crystal	system	method	remark	quadrupole coupling C_Q of ¹⁷O [MHz]
low-density a-InGaZnO<sub>4</sub> model with ρ = 4.75 g·cm⁻³	O atom (bonded to 3 In and 1 Ga; 2.87 Å from the defect) at interstitial H (charge +1; as a hydroxyl; nearest metals Zn at 2.5 Å, In at 2.6 Å, Zn at 2.6 Å, In at 2.8 Å and In at 3.0 Å)	HSE06 on r²SCAN geometries	such values missed their lab check; a learned potential made the glass; the sign means little, as η is near 1	2.23